Simulation summary

the Hg2Rb4O(110) surface [C2/m] (d_slab = 12.3 Å) was studied in DFT (LDA) (remark: doubtful: it includes the strain energy of another functional's geometry), where its surface energy equals 0.20 J/m².
The (10-10) surface of Au2Cu3InSn6 [P-3m1] (11.2 Å film) was studied in DFT-HSE06, where its DOS within ~0.2 eV of EF equals 0.322 states/eV per atom.